formula; symmetry; theory; mean atoms-in-molecules (AIM) basin volume for Mg [Å³]; mean atoms-in-molecules (AIM) basin volume for Ni [Å³]; mean atoms-in-molecules (AIM) basin volume for F [Å³]
MgNi3F8; R-3m; r²SCAN+U+rVV10; 4.6; 8.9; 12.8